First-principles data

Calculations on N on O's site next to a vacancy of O in alpha-Al2O3 [R-3c] with HSE06 yield a net spin moment (charge +4) of 1 μB, a net spin moment (charge +3) of 0 μB, a net spin moment (charge +2) of 1 μB, a net spin moment (charge +1) of 0 μB, a net spin moment (charge 0) of 1 μB and a net spin moment (charge -1) of 0 μB.